TlPbCl3 (space group R3c) by DD-r2SCANH with spin-orbit coupling -> calculated band gap 4.38 eV